MnWO3 (space group R-3) | r²SCAN+U | gap slope with pressure: -13.4 meV/GPa | calculated gap slope with log volume: 2.17 eV | calculated least direct gap slope with log volume: 2.16 eV | log moment slope with log volume: 0.23 | hydrostatic bulk modulus: 161 GPa
C13H14N4O5 (space group P-1) | r²SCAN+rVV10 | mean electron effective mass: 13.00 electron masses
SrAu4As2 (space group P42/mnm) | r²SCAN | permittivity at 633 nm (ε1): 1.3 | permittivity at 633 nm (ε2): 18
LaPtAuIn (space group F-43m, cubic) | r²SCAN | mean Bader basin volume (La): 19.5 Å³ | mean Bader basin volume (Pt): 25.8 Å³ | mean Bader basin volume (Au): 24.5 Å³ | mean Bader basin volume (In): 19.8 Å³
In4BiTe2 (space group I4_1/amd, tetragonal) | r²SCAN+rVV10 | reflectance (450 nm): 53 % | reflectance (550 nm): 57 % | reflectance (633 nm): 56 % | reflectance (650 nm): 55 %
BaRhZn3 (space group Pm-3m, cubic) | r²SCAN | unscreened plasma energy of free electrons: 4.35 eV | lowest plasmon: 10.45 eV | sunlight absorbed by an opaque piece: 57 % | daylight through a 10 nm film: 43 % | mean interband ε2 from 800 to 2500 nm: 6.2
YPd4Al8 (space group I4/mmm, tetragonal) | r²SCAN | mean Bader charge (Y): 1.62 e | mean Bader charge (Pd): -2.44 e | mean Bader charge (Al): 1.02 e
V4CoIr5 (space group P4/mmm, tetragonal), 193Ir Mössbauer spectroscopy | r²SCAN | mean isomer shift against Ir metal: 1.19 mm/s